Computed values

Ta2Ag (P4/nmm) was studied in HSE, where its density of states within about 0.2 eV of the Fermi energy equals 0.464 states/eV per atom, its arithmetic mean of the Voigt and Reuss shear moduli equals 66.36 GPa, its Hill-averaged Young's modulus equals 176.6 GPa, its elastic constant C11 equals 244.3 GPa, its elastic constant C12 equals 151.8 GPa and its elastic constant C13 equals 137.0 GPa.